Simulation summary

When the reaction Ir(cod)(Cp)* → Ir(cyclo[CCHCHCHCH])(cod)* + H* on Ir(211) precovered with 1.6 (Cp) per nm² (1.82 nm² cell, cod: 1,5-cyclooctadiene) is calculated with r2SCAN+rVV10//rev-vdW-DF2 (remark: the same calculation in rev-vdW-DF2 missed its lab check on clean surfaces' barriers; the barrier may be far too high, as the path may not begin at the reactant's lowest pose; any barrier to entering the layer is left out), the energy of the transition state relative to the gas-phase reactant is -2.84 eV.
We ran rev-vdW-DF2 on on-surface decomposition of Mo(N(CH3)2)4* to Mo(N(CH3)2)3* and N(CH3)2* on Mo(321) with an O coverage of 10.8 per nm² (1.67 nm² surface supercell) (remark: this method missed its lab check on clean surfaces' barriers; the barrier may be far too high, as the path may not begin at the reactant's lowest pose; the layer rearranges into a higher form than its reference, and a lower one may exist) and found that its energy of the transition state relative to the gas-phase reactant is -2.65 eV.